formula & space group & functional & mean atomic volume [Å³/atom] \\
\hline
Sc3Ru2Ga & P4/mmm & PBEsol & 16.7 \\
Ti2RuNi2Al5 & P4/mmm & SevenNet-0 (machine-learned potential) & 14.1 \\